1. double perovskite Sr2CrNbO6, spin polarization neglected: RPA@r2SCAN total energy with respect to the ferromagnetically initialized calculation 1393 meV per Cr atom